We ran r²SCAN on Ba5Rh2Pd2Ge4H5F (space group I-4m2, No. 119) and found that its ratio of the second-smallest to the smallest plasma frequency is 10.7.